Computed values

Compound; Space group; Theory; Remark; net spin moment [Bohr magnetons per atom]
MnThI6; P-31c, trigonal; r2SCAN+U; the magnetic order is undecided; 0.00
Cs2KCd3; P6_3/mmc, hexagonal; r2SCAN; -; 0.00